## AuCaSbSr in F-43m, No. 216, +1.5% uniaxial strain along [100], other dimensions held
DFT (LDA) results
elastic strain energy: 1.403 meV atom⁻¹
σ (uniaxial, tension positive): 1.215 GPa

## zinc blende AlN, -3% uniaxial strain along [110], other dimensions held
optB88-vdW results
elastic strain energy: 12.61 meV atom⁻¹
σ (uniaxial, tension positive): -13.05 GPa

## Al2GaP2Sb in I-4m2, No. 119, +3% biaxial strain in the (001) plane, other dimensions held
MS2 results
elastic strain energy: 20.72 meV atom⁻¹
half-trace of the in-plane stress tensor (compression negative): 4.489 GPa

## AgAl2AuO4 in P-6m2, No. 187, +3% uniaxial strain along [0001]
DFT-PBEsol results
elastic strain energy: 13.11 meV atom⁻¹
σ (uniaxial, tension positive): 12.64 GPa

## rutile GeO2, +5.4% shear strain between [001] and [100]
DFT-r2SCAN results
elastic strain energy: 13.37 meV atom⁻¹
shearing stress: 8.490 GPa

## alpha-Ti, +2% uniaxial strain along [0001], other dimensions held
spline MEAM (force field) results
elastic strain energy: 3.831 meV atom⁻¹
σ (uniaxial, tension positive): 3.424 GPa

## scheelite LaNbO4, +0.8% biaxial strain in the (001) plane
r2SCAN+SOC results
elastic strain energy: 1.389 meV atom⁻¹
half-trace of the in-plane stress tensor (compression negative): 1.944 GPa

## NaCl-type InSe, +1% uniaxial strain along [001]
PET-OMAD-S (machine-learned potential) results
elastic strain energy: 0.468 meV atom⁻¹
σ (uniaxial, tension positive): 0.599 GPa

## BeHg2Se5Zn2 in I-4m2, No. 119, -1.2% uniaxial strain along [100]
PET-OMAD-S+D3(BJ) (machine-learned potential) results
elastic strain energy: 0.665 meV atom⁻¹
σ (uniaxial, tension positive): -0.774 GPa

## LaPSeSr in R3m, No. 160, +1.6% biaxial strain in the (0001) plane, other dimensions held
DFT-PBEsol results
elastic strain energy: 6.031 meV atom⁻¹
half-trace of the in-plane stress tensor (compression negative): 2.060 GPa

## IO6ScSn in P312, No. 149, +1.2% biaxial strain in the (0001) plane
DFT-PBEsol results
elastic strain energy: 2.931 meV atom⁻¹
half-trace of the in-plane stress tensor (compression negative): 2.775 GPa

## S2Sb2SnTe2 in R3m, No. 160, +0.8% uniaxial strain along [1-100]
r2SCAN+rVV10 results
elastic strain energy: 0.309 meV atom⁻¹
σ (uniaxial, tension positive): 0.451 GPa

## griceite (FLi), -1.6% biaxial strain in the (110) plane
DFT-PBEsol results
elastic strain energy: 2.916 meV atom⁻¹
half-trace of the in-plane stress tensor (compression negative): -2.872 GPa

## La2O6SnSr in R-3, No. 148, -1.5% uniaxial strain along [11-20]
DFT-r2SCAN results
elastic strain energy: 1.615 meV atom⁻¹
σ (uniaxial, tension positive): -2.168 GPa

## GaIn4P3Sb2 in R3m, No. 160, +1.6% biaxial strain in the (11-20) plane
r2SCANh+SOC results
elastic strain energy: 5.883 meV atom⁻¹
half-trace of the in-plane stress tensor (compression negative): 1.966 GPa

## Br2Sr2Te in R-3m, No. 166, +2.25% uniaxial strain along [0001], other dimensions held
DFT (LDA) results
elastic strain energy: 0.900 meV atom⁻¹
σ (uniaxial, tension positive): 0.418 GPa

## GePbSe2Sn2Te2 in Pm, No. 6, -0.8% biaxial strain in the (001) plane
rVV10 results
elastic strain energy: 0.898 meV atom⁻¹
half-trace of the in-plane stress tensor (compression negative): -0.596 GPa

## BeO in P42/mnm, -1.2% biaxial strain in the (001) plane
DFT-r2SCAN results
elastic strain energy: 3.044 meV atom⁻¹
half-trace of the in-plane stress tensor (compression negative): -5.230 GPa

## InGaTe3 in Cmc21, +3% uniaxial strain along [100]
rVV10 results
elastic strain energy: 3.687 meV atom⁻¹
σ (uniaxial, tension positive): 1.166 GPa

## BaCF in C2/m, No. 12, +2.4% biaxial strain in the (001) plane, other dimensions held
DFT-PBEsol results
elastic strain energy: 8.149 meV atom⁻¹
half-trace of the in-plane stress tensor (compression negative): 2.459 GPa

## face-centered cubic Pd, +0.8% biaxial strain in the (110) plane
EAM (force field) results
elastic strain energy: 1.369 meV atom⁻¹
half-trace of the in-plane stress tensor (compression negative): 1.862 GPa

## GaIn3PSb3 in Pm, No. 6, +3% shear strain between [001] and [010]
SevenNet-l3i5 (machine-learned potential) results
elastic strain energy: 1.573 meV atom⁻¹
shearing stress: 0.521 GPa

## Al4AsSb3 in P-4m2, -1% uniaxial strain along [100]
PET-MAD-S 1.6 (machine-learned potential) results
elastic strain energy: 0.723 meV atom⁻¹
σ (uniaxial, tension positive): -0.821 GPa

## AlNbO4 in P2/c, No. 13, -2% biaxial strain in the (100) plane
PET-MAD-S 1.6+D3(BJ) (machine-learned potential) results
elastic strain energy: 8.142 meV atom⁻¹
half-trace of the in-plane stress tensor (compression negative): -6.413 GPa

## AsNOTh2 in P3m1, No. 156, +1.5% biaxial strain in the (0001) plane, other dimensions held
DFT-r2SCAN results
elastic strain energy: 8.287 meV atom⁻¹
half-trace of the in-plane stress tensor (compression negative): 4.247 GPa

## Cl2Cs2I2Mg in I4/mmm, No. 139, -2.25% uniaxial strain along [100]
PET-MAD-S 1.6 (machine-learned potential) results
elastic strain energy: 1.375 meV atom⁻¹
σ (uniaxial, tension positive): -0.539 GPa

## H6OsTh in R-3m, No. 166, +3% biaxial strain in the (10-10) plane
DFT-PBEsol results
elastic strain energy: 9.375 meV atom⁻¹
half-trace of the in-plane stress tensor (compression negative): 5.724 GPa

## Ti2In in Cmcm, -0.75% biaxial strain in the (001) plane
PET-OMat-S (machine-learned potential) results
elastic strain energy: 1.276 meV atom⁻¹
half-trace of the in-plane stress tensor (compression negative): -1.508 GPa

## MgTe in R-3m, +1% biaxial strain in the (0001) plane
r2SCAN+D4 results
elastic strain energy: 1.688 meV atom⁻¹
half-trace of the in-plane stress tensor (compression negative): 0.803 GPa

## Al6As2PSb3 in P3m1, No. 156, +0.75% biaxial strain in the (0001) plane
DFT-r2SCAN results
elastic strain energy: 1.304 meV atom⁻¹
half-trace of the in-plane stress tensor (compression negative): 1.078 GPa

## AuInS2 in R-3m, -1% uniaxial strain along [0001]
DFT-PBEsol results
elastic strain energy: 1.382 meV atom⁻¹
σ (uniaxial, tension positive): -1.873 GPa

## CMgN2 in R-3m, No. 166, +1% uniaxial strain along [0001]
CHGNet 0.3.0 (machine-learned potential) results
elastic strain energy: 0.834 meV atom⁻¹
σ (uniaxial, tension positive): 2.234 GPa